{"compound": "RhSi", "space_group": "Pnma", "system": "V_Rh–He complex", "method": "PBEsol on rescaled r²SCAN geometries", "remark": "not checked against measurements", "base-10 logarithm of the number of vacancies per host atom needed to bind half of the helium atoms at 100 °C": -29.9, "base-10 logarithm of the number of vacancies per host atom needed to bind half of the helium atoms at 400 °C": -16.8, "base-10 logarithm of the number of vacancies per host atom needed to bind half of the helium atoms at 800 °C": -10.8}
{"compound": "WC", "space_group": "P-6m2", "system": "V_W–He complex", "method": "r²SCAN+rVV10 on rescaled r²SCAN geometries", "remark": "not checked against measurements", "base-10 logarithm of the number of vacancies per host atom needed to bind half of the helium atoms at 100 °C": -53.4, "base-10 logarithm of the number of vacancies per host atom needed to bind half of the helium atoms at 400 °C": -29.7, "base-10 logarithm of the number of vacancies per host atom needed to bind half of the helium atoms at 800 °C": -18.8}
{"compound": "Ti2N", "space_group": "P42/mnm", "system": "V_Ti–He complex", "method": "PBEsol on rescaled r²SCAN geometries", "remark": "not checked against measurements", "base-10 logarithm of the number of vacancies per host atom needed to bind half of the helium atoms at 100 °C": -23.0, "base-10 logarithm of the number of vacancies per host atom needed to bind half of the helium atoms at 400 °C": -12.6, "base-10 logarithm of the number of vacancies per host atom needed to bind half of the helium atoms at 800 °C": -7.7}
{"compound": "Ti", "space_group": "P63/mmc", "system": "He trapped at a vacancy", "method": "r²SCAN", "remark": "not checked against measurements", "base-10 logarithm of the number of vacancies per host atom needed to bind half of the helium atoms at 100 °C": -19.1, "base-10 logarithm of the number of vacancies per host atom needed to bind half of the helium atoms at 400 °C": -11.2, "base-10 logarithm of the number of vacancies per host atom needed to bind half of the helium atoms at 800 °C": -7.5}
{"compound": "WSi2", "space_group": "I4/mmm", "system": "V_Si–He complex", "method": "r²SCAN", "remark": "not checked against measurements", "base-10 logarithm of the number of vacancies per host atom needed to bind half of the helium atoms at 100 °C": -52.6, "base-10 logarithm of the number of vacancies per host atom needed to bind half of the helium atoms at 400 °C": -29.4, "base-10 logarithm of the number of vacancies per host atom needed to bind half of the helium atoms at 800 °C": -18.7}
{"compound": "Ni3Si", "space_group": "Pm-3m", "system": "V_Ni–He complex", "method": "RPBE on rescaled r²SCAN geometries", "remark": "not checked against measurements", "base-10 logarithm of the number of vacancies per host atom needed to bind half of the helium atoms at 100 °C": -38.9, "base-10 logarithm of the number of vacancies per host atom needed to bind half of the helium atoms at 400 °C": -21.5, "base-10 logarithm of the number of vacancies per host atom needed to bind half of the helium atoms at 800 °C": -13.4}
{"compound": "NiAl", "space_group": "Pm-3m", "system": "V_Ni–He complex", "method": "r²SCAN+rVV10 on rescaled r²SCAN geometries", "remark": "not checked against measurements", "base-10 logarithm of the number of vacancies per host atom needed to bind half of the helium atoms at 100 °C": -41.2, "base-10 logarithm of the number of vacancies per host atom needed to bind half of the helium atoms at 400 °C": -22.5, "base-10 logarithm of the number of vacancies per host atom needed to bind half of the helium atoms at 800 °C": -13.8}
{"compound": "Ti2AlC", "space_group": "P63/mmc", "system": "V_Ti–He complex", "method": "PBEsol on rescaled r²SCAN geometries", "remark": "not checked against measurements; the lone vacancy reconstructs, with one Al atom moved from its own site to a site of Ti", "base-10 logarithm of the number of vacancies per host atom needed to bind half of the helium atoms at 100 °C": -25.4, "base-10 logarithm of the number of vacancies per host atom needed to bind half of the helium atoms at 400 °C": -14.4, "base-10 logarithm of the number of vacancies per host atom needed to bind half of the helium atoms at 800 °C": -9.2}
{"compound": "Ru2Al3", "space_group": "I4/mmm", "system": "V_Ru–He complex", "method": "r²SCAN", "remark": "not checked against measurements", "base-10 logarithm of the number of vacancies per host atom needed to bind half of the helium atoms at 100 °C": -38.0, "base-10 logarithm of the number of vacancies per host atom needed to bind half of the helium atoms at 400 °C": -21.3, "base-10 logarithm of the number of vacancies per host atom needed to bind half of the helium atoms at 800 °C": -13.5}